Computed values

formula, space group, case, functional, remark, result
AlGaScN3, "Cmc2_1, orthorhombic", "neutral scandium vacancy defect, supercell of 24 atoms", PBEsol+SOC, -, "net spin moment of the cell 2.96 μB; largest spin moment on one atom 0.705 μB; largest orbital moment on one atom, in size 0.001 μB"
Ba2Mg2Sb3, P-1, "neutral H interstitial, 28-atom cell", GGA-PBEsol, doubtful, net spin moment of the cell 0.330 μB; largest spin moment on one atom 0.030 μB